Task: estimate the PBE0-D3(BJ)/SMD//B3LYP-D4 result for the aqueous cleavage of the Si-O bond of SiF3-OB(OH)3⁻ (a cluster model of borosilicate glass) by water (3 further explicit waters, in pure water, associative path) (remark: this method missed its lab check; rough, as its top isn't a saddle).
Answer: Gibbs energy barrier at 25 °C (largest rise from the reactants or any minimum reached first) 27.7 kJ/mol and log10 of the Eyring rate per bond in s⁻¹ (25 °C, in pure water) 7.9

Task: estimate the PBE0-D3(BJ)/SMD//B3LYP-D4 result for the aqueous cleavage of the Si-O bond of Si(OH)2-O in the ring Si(OH)2O(Si(OH)2O) (a cluster model of strained SiO2) by HF with H3O⁺ (3 further explicit waters, etchant at 1 mol/L, its parts already together, associative path) (remark: this method missed its lab check).
Answer: Gibbs energy of the reactant complex relative to the separated reactants (25 °C) 18.6 kJ/mol, Gibbs energy of the first transition state relative to the separated reactants (Si-F forms and 2 H transfers, 25 °C) 33.0 kJ/mol, Gibbs energy of the first intermediate relative to the separated reactants (adduct, 25 °C) -8.1 kJ/mol, Gibbs energy of the second intermediate relative to the separated reactants (adduct, 25 °C) -4.5 kJ/mol and Gibbs energy of the product complex relative to the separated reactants (25 °C) -86.6 kJ/mol

Task: estimate the optB88-vdW//r2SCAN+rVV10 result for the reaction Mo(C6H6)2 → C12H11Mo* + H* (by C-H scission) on bare C54-TiSi2(001) (1.57 nm² cell) (remark: r2SCAN+rVV10 missed its lab check on barriers; a lower, reacted state exists; the saddle may be that of another motion; the slab has a lower form).
Answer: activation barrier (from the adsorbed state) 1.44 eV

Q: What does PBEsol on r2SCAN geometries give for the mean line of the regular W atoms inside the electrode in a stack of pair of W(110) electrodes separated by amorphous HfO2 (remark: one small model of the interface; the stack has a lower, rebuilt form)?
A: The standard deviation over atoms of the initial-state W 4f shift is 0.01 eV.

Task: estimate the HISS result for a near-interface Si vacancy in SiO2/Si0.75Ge0.25(001) with the Si0.75Ge0.25 strained to match Si (3.3 Å into the Si0.75Ge0.25 from interface 2, at a site bonded to 1 Ge + 3 Si) (remark: one site in one model; the defect moves or rebonds away from this site; a nearby site is lower; a lower state of another sort isn't counted; not converged with the cell's size; the same calculation in HSE06 missed its lab check).
Answer: transition level above valence band of Si0.75Ge0.25 (+2/0) 0.00 eV

Q: What does HSE06 on r2SCAN geometries give for an O atom (bonded to 3 Ga; 3.75 Å from the defect) at interstitial H (charge +1; as a hydroxyl; nearest metals Zn at 2.2 Å, Zn at 2.4 Å, Zn at 2.5 Å, Ga at 2.7 Å and Zn at 2.9 Å) in gallium zinc oxide (amorphous, 2 Ga per 1 Zn) (remark: such values missed their lab check; a learned potential made the glass)?
A: The quadrupole coupling C_Q of ¹⁷O is 5.87 MHz.

Task: estimate the rev-vdW-DF2 result for CH3OH adsorbed on Si-terminated IrSi(011) (axes b < a < c) (remark: this method missed its lab check on binding energies).
Answer: harmonic free energy of adsorption at 10 Pa (200 °C) 0.24 eV, harmonic free energy of adsorption at 10 Pa (300 °C) 0.48 eV and harmonic free energy of adsorption at 10 Pa (400 °C) 0.71 eV

Q: What does HSE06 on r2SCAN geometries give for ordered Ga-for-Si substitution (1 per 16 Si sites) in Si [No. 227] (neutral Si15Ga cell of symmetry F-43m, in tension along [111], other stresses relaxed) (remark: on a coarse k-mesh that may miss the band edges)?
A: The band gap (from the highest filled to the lowest empty level, so zero if the guest adds carriers, at r2SCAN's highest stress) is 0.00 eV.

Q: What does CCSD(T)//ωB97X-D3(BJ) give for gaseous CoF2Cl (name: chlorodifluorocobalt) (remark: not checked against measurements)?
A: The vertical ionization energy is 12.28 eV, the vertical electron affinity is 3.75 eV and the adiabatic electron affinity is 4.03 eV.

Task: estimate the r2SCAN+rVV10//rev-vdW-DF2 result for the elementary step Mo(CH2CHCH2)4* + * → Mo(CH2CHCH2)3* + CH2CHCH2* on Mo(110) (remark: this method puts whole depositions too far uphill).
Answer: reaction energy (each species adsorbed separately) -4.62 eV

Task: estimate the r2SCAN-D4//ωB97X-D3(BJ) result for the OH⁺ + WCl5 + 2e⁻ fragmentation channel of gas-phase WCl5(OH) under electron impact (remark: not checked against measurements).
Answer: thermochemical threshold energy at 0 K 16.11 eV

Task: estimate the r2SCAN meta-GGA result for the iron interstitial (Fe_i) in sinoite (Si2ON2) (remark: a lower state may be missing).
Answer: local moment on the Fe atom (charge +1, in its PAW sphere) 2.87 μB, local moment on the Fe atom (charge -1, in its PAW sphere) 1.14 μB and local moment on the Fe atom (charge -3, in its PAW sphere) 0.57 μB

Q: What does r2SCAN+rVV10 on rescaled r2SCAN geometries give for the V_N–F complex in TiAlN2 [No. 141] (F next to 3 Al and 3 Ti, including the vacancy's formation, F taken from HF with release of H2, removed N referred to the pure element) (remark: not checked against measurements)?
A: The solution energy (without zero-point energy) is 3.09 eV and the solution energy (with zero-point energy from r2SCAN) is 3.03 eV.

Task: estimate the ωB97M-V//ωB97X-D3(BJ) result for the gas-phase ion-pair formation e⁻ + AlF3(NHMe2) → AlF2(NHMe2)⁺ + F⁻ + e⁻ (remark: not checked against measurements).
Answer: thermochemical threshold energy at 0 K 9.78 eV

Q: What does PBE0-D3(BJ) on r2SCAN+rVV10 geometries give for the reaction Si-CH3 + HF → Si-F + CH4 of one molecule with one Si-CH3 bond in methyl-terminated OSG (SiCOH) with Me/Si ≈ 0.33 (Si30C10O55H30 cell) (at one 1.83 Å bond picked as typical, with the attacked Si bonded to 3 O and 1 C, and the leaving C to 3 H and 1 Si at angles of 110°, 110° and 112° to the bond) (remark: not checked against measurements; the glass is a bond-switching model)?
A: The energy of the molecule beside the bond before it reacts (relative to the free gas and the empty glass) is -0.41 eV.

Q: What does ωB97M-V//ωB97X-D3(BJ) give for gaseous GaMe2(StBu) (name: (tert-butanethiolato)dimethylgallium)?
A: The Ga 4p share of the extra electron's orbital in the relaxed anion is 44 %, the Ga 4s share of the extra electron's orbital in the relaxed anion is 19 %, the S 3p share of the extra electron's orbital in the relaxed anion is 9 %, the C 2p share of the extra electron's orbital in the relaxed anion is 8 %, the H 1s share of the extra electron's orbital in the relaxed anion is 6 % and the share of the extra electron's orbital in the relaxed anion that lies outside the free atoms' occupied shells is 11 %.